{"compound": "PtInSi", "space_group": "P4/nmm, #129", "system": "under uniaxial strain of +1.5% in the [110] direction", "method": "TM", "theoretical energy gap [eV]": 0.0}